First-principles data

We ran TASK on a sheet of Sb2SSeI2 in Pm (1 layer) and found that its mean electron mass is 0.47 electron masses.
We ran TASK on orthorhombic SnTeS4 in Pmn2_1, #31 (remark: doubtful) and found that its mean electron mass is 0.50 electron masses.
We ran r2SCAN+D3(BJ) on monoclinic InSb5Se4Te5 in Cm, #8 (remark: doubtful) and found that its mean electron mass is 0.52 electron masses.
When AlAsO4 in P21 is calculated with r2SCAN, the mean electron mass is 0.55 electron masses.
When monoclinic Li2MgZrS4 in P2/m, #10 is calculated with HSE06, the mean electron mass is 0.47 electron masses.
When rhombohedral CsIBr2 in R-3m, #166 is calculated with r2SCAN, the mean electron mass is 0.88 electron masses.
When monoclinic ScInAl2N4 in C2/m, #12 is calculated with HSE06, the mean electron mass is 0.54 electron masses.
When monoclinic Sc4Ta3NbO16 in C2, #5 is calculated with PBEsol, the mean electron mass is 1.83 electron masses.
We ran GAM on rhombohedral SrPb2V2O8 in R-3m, #166 and found that its mean electron mass is 1.19 electron masses.
When orthorhombic Cu2HgGeS2Se2 in Fmm2, #42 is calculated with r2SCAN (remark: doubtful: the gap is so narrow that the bands may be inverted), the mean electron mass is 0.07 electron masses.
When triclinic Os2Sb2TeS in P-1, #2 is calculated with PBEsol, the mean electron mass is 0.50 electron masses.
When cubic BaSrTiSnO6 in F-43m, #216 is calculated with mBJ, the mean electron mass is 0.48 electron masses.
We ran PBEsol on Ba5Se4Te in Immm (remark: doubtful) and found that its mean electron mass is 0.40 electron masses.
We ran HISS+SOC on a sheet of SnPt2O6 in C2/m (1 layer) and found that its mean electron mass is 1.20 electron masses.
When MgHgS2 in Pmn21 is calculated with mBEEF, the mean electron mass is 0.23 electron masses.
When orthorhombic SrS2O in Aea2, #41 is calculated with PBEsol, the mean electron mass is 0.86 electron masses.